{"compound": "rhombohedral Y4CuZn2Ga", "space_group": "R-3m", "method": "r²SCAN", "ε1 at 633 nm": 3.5, "imaginary permittivity ε″ at 633 nm": 17}
{"compound": "tetragonal Y2RuPt3Ga4", "space_group": "P-4m2", "method": "r²SCAN", "ε1 at 633 nm": -2.2, "imaginary permittivity ε″ at 633 nm": 18}